Calculated properties

Q: What does rev-vdW-DF2 with HSE06 band edges give for As-site C (CAs) in cubic ordered AlSb0.125As0.875 (space group F-43m) (ordered alloy, 24g site, 4 Al nearest neighbours at a mean 2.47 Å, elemental reservoirs) (remark: not checked against measurements)?
A: The formation energy (E_F = E_g/2) is 1.69 eV and the ground-state defect charge for E_F − E_V = E_g/2 is -1 e.

Q: What does PBEsol give for the band of the O-H stretch of hydrogen-bonded OH bonded to two Hf (the 2nd highest in wavenumber of 3 such; one mode per cell) at the reacting site before the step O-H* + (O)2HfCl2* → (O)3HfCl* + HCl (earlier: HfCl4 binds at O-H and loses Cl as HCl, then the grafted group loses Cl as HCl to another O-H; one surface proton had also moved) on HfO2(001) (monoclinic, hydroxylated, 7.6 bridging OH/nm²) (1.1 nm² supercell)?
A: The d_avg of the bonds involved in the stretching mode is 1.009 Å.

Q: What does CCSD(T)//ωB97X-D3(BJ) give for the gas-phase dissociative electron attachment e⁻ + CoMe(CO)3 → Co(CO)3⁻ + CH3 (remark: not checked against measurements; some of this molecule's thresholds have a large triples correction; a ground state's spin is unsure)?
A: The thermochemical threshold at 0 K is -0.08 eV.

Task: estimate the HSE06 on r2SCAN geometries result for an O atom (bonded to 1 Ga and 3 Zn; 2.79 Å from the defect) at an O vacancy with one H 2.2 Å away (charge -1; as H on metal; the missing O was bonded to 2 Ga and 1 Zn; the metals nearest to the vacant site are Ga at 1.6 Å, Ga at 1.6 Å, Zn at 2.1 Å, Ga at 3.2 Å and Zn at 3.4 Å) in amorphous InGaZnO4 (cooled at 3 K/ps) (remark: such values missed their lab check; a learned potential made the glass; metals trap two of the electrons, and in HSE06 such forms are almost never as stable as charge +1).
Answer: ¹⁷O quadrupole coupling constant (C_Q) 2.32 MHz